Within r2SCAN meta-GGA, the rubidium cadmium phosphide RbCdP in P4/nmm (on the lattice of KCdP) is found to have a mean nearest-neighbor separation of 2.939 angstrom and a ⟨d⟩ from the Rb site to its 13 NNs of 3.592 angstrom.
Within r²SCAN+SOC, intermetallic TiCu2Ga in P6_3/mmc is found to have an enthalpy of formation of -0.25 eV/atom.
the platinum germanide PtGe2 in Pnnm (+3.6% uniaxial strain along [001], other dimensions held) was studied in DFT (PBEsol) (remark: without LO-TO splitting), where its highest optical phonon frequency at Γ equals 238 cm-1.
Within DFT (PBEsol), Al3PAs2 in P63mc is found to have a volume per atom of 22.1 Å³/atom.